Simulation summary

Formula & Case & Method & Mean dimensionless internal parameter, u \\
\hline
wurtzite AlN with Ga on 8.33% of the cation sites and Lu on 8.33% of the cation sites & stress-free, one quasi-random Al40Ga4Lu4N48 cell & r2SCAN+rVV10 & 0.3826 \\
wurtzite-structure AlN with 25% of its cation sites occupied by Dy & no applied stress, one SQS realization with cell contents Al$_{36}$Dy$_{12}$N$_{48}$ & r2SCAN+rVV10 & 0.3887 \\